Calculated properties

With r2SCAN on HSE06 geometries, we obtain for the Al-vacancy pair (Al_Mg–Va_Mg) in MgO in Fm-3m, cubic (charge 0, spin 1/2, about Cs symmetry, nucleus: Al with 6 O at 1.91 to 2.06 Å, part of the defect, 3.58 Å from the atom with the most spin) (remark: HSE06, which gave the structure, may spread the hole too far; its structure isn't quite that of the measured centre) a ²⁷Al quadrupolar coupling constant of -1.99 MHz and a spin density integrated over the atom's Voronoi cell of -0.001 electrons.
With RPBE, we obtain for diffusion of the Ni self-interstitial along the coincidence interface of NiAl(110) with N-terminated wurtzite AlN(000-1) (lattices matched 8:11 by surface cells, in-plane rotation 12.4°, AlN lattice strained to fit by 3.7% and -2.7%) (remark: the same calculation in r2SCAN missed its lab check; an idealized interface; a path might leave an antisite behind; may depend on the cell's width) an E_m along [001] of 1.82 eV, a lowest-direction migration energy relative to bulk of 0.95 eV and a migration barrier in the easiest direction minus the bulk's, plus the segregation energy of -2.08 eV.
Calculations on the etch step (*GeH)(*Si)2Si(OH) + HF(g) + H2O(g) → (*GeH)(*Si)2SiF + H2O(g) + H2O(g) (HF replacing OH, with H2O as the proton's relay) on dimerized Si0.5Ge0.5(100) with OH at the Si end and H at the Ge end of each dimer, on alternating sides of the row (scission of the 1.66 Å bond at the Si center initially coordinated by one O (1.66 Å), two Si (2.35, 2.36 Å) and one Ge (2.47 Å), 1.22 nm² cell) with r2SCAN+rVV10 (remark: not checked against measurements; one random arrangement of the alloy) yield a total adsorption energy of the two co-adsorbed reactants (negative for exothermic adsorption) of -1.39 eV, a net energy change from isolated reactants to isolated products of -0.39 eV, an adsorbed product complex energy with respect to the isolated reactants of -1.32 eV and a combined desorption energy of the two volatile products of 0.93 eV.
Calculations on an AgScP2S6 monolayer with the CuInP2S6 prototype structure (relaxed from a polar starting point, upward polarization) with GGA-PBEsol (remark: the same calculation in r2SCAN+rVV10 missed its lab check; it has no polar well) yield a z of the mobile cation relative to the layer's middle of -0.002 angstrom.
Calculations on Ga on Li's site in ferroelectric LiNbO3 in R3c with HSE (remark: the host's gap is unsure) yield an E_CBM - E(2+/1+) of 0.54 eV.
Calculations on the etch step Br2(g) → Br (on 1 O) + Br (on 2 Zr), with the surface's O-Zr and Zr-O formed, and O-Zr and Zr-O parted (Br2 breaking its Br-Br bond) on clean (001)-oriented slab of monoclinic ZrO2 (1.07 nm² surface cell) with RPBE//r2SCAN+rVV10 (remark: not checked against measurements; the surface is metastable, as it has a lower form) yield a reaction energy referenced to the separated reactants of -0.27 eV.
With rev-vdW-DF2, we obtain for Al(CH3)3F on aluminum-terminated D0₂₃-structured ZrAl3(110) (remark: this method missed its lab check) a reaction energy to form it from solid aluminum and gaseous CH4, HF and H2 of -0.85 eV.
With r²SCAN, we obtain for a Ga atom (neighbours O at 1.81, 1.82 and 1.89 Å; H at 1.65 Å; nearest metal In at 3.30 Å; 1.65 Å from the defect) at an O vacancy holding two H (charge 0; as two H on metals; the missing O was bonded to 2 In and 1 Ga; nearest metals Ga at 1.9 Å, In at 2.0 Å, In at 2.1 Å, In at 3.4 Å and In at 3.8 Å) in indium gallium oxide (amorphous, 2 In per 1 Ga) (remark: not checked against measurements; a learned potential made the glass; the structure isn't a minimum in HSE06; includes a lasting rearrangement of the glass; with the core hole its sign may differ) an initial-state Ga 1s binding energy relative to the average for gallium in the defect-free film of -0.03 eV and an initial-state contribution to the Ga 1s binding energy shift, referenced to the same atom with no defect present of -0.06 eV.
With HISS, we obtain for interstitial oxygen close to the interface of SiO2 with the (11-20) face of 4H-SiC (0.4 Å from interface 2 on the a-SiO2 side, q = 0: 1 C + 2 Si neighbours, q = -2: 2 Si neighbours) (remark: one site in one model; shallow levels aren't counted; its rebonding leaves an atom further out short of a bond; its depth differs with its charge) an equilibrium defect charge at E_F − E_V = 0, referenced to the 4H-SiC valence band of 0.00 e and a thermodynamically stable charge state with the Fermi level at the 4H-SiC CBM of -2 e.
With r2SCAN+rVV10, we obtain for monoclinic (P21/c) HfO2 with Ca on 6.25% of the cation sites and Ta on 12.5% of the cation sites (stress-free, one quasi-random Hf26Ta4Ca2O64 cell) an average Z*_Born(Ta) of 6.09 e, an average Z*_Born(Hf) of 5.17 e, an average Z*_Born(Ca) of 2.55 e and an average Z*_Born(O) of -2.56 e.
With DFT-LDA, we obtain for Al/Ti co-doped Hf0.5Zr0.5O2 (6.25/3.12 cat.%, antipolar o-phase, Pbca) with 1.56% of its O sites vacant for charge balance (stress-free, Zr15Hf14Al2TiO63 SQS supercell, one configuration) (remark: not checked against measurements) a computed bandgap (counting any defect levels) of 3.13 eV.
With HSE, we obtain for O interstitial near the amorphous Al2O3/amorphous InGaZnO4 interface (4.4 Å deep in the amorphous InGaZnO4 measured from interface #1, number of bonds: 2 to O for charge +2 e, 2 to Ga and 1 to Zn for charge -2 e) (remark: one site in one model; the glass itself may hold the carrier; includes a wider rearrangement of the stack; the defect moves or rebonds away from this site; its depth differs with its charge; this method missed its lab check; includes rebonding) a ΔQ (+2/0) of 32.2 amu^½ Å.